Within r2SCAN+rVV10, an α-In2Se3-type monolayer of GaInS2Se (S-Ga-Se-In-S from the bottom) (the polar form is the one with its fourfold metal below, lowest form kept from a search in a 2×2 cell, on the polar form's lattice, space group Cm) (remark: not checked against measurements; only roughly relaxed, and may have returned to the polar or another known form) is found to have a relative energy with respect to the polar structure of 81.00 meV per 5-atom cell, an absolute electrostatic potential step across it of 0.14 V and a geometric thickness (between the outermost planes of atomic centers) of 6.87 angstrom.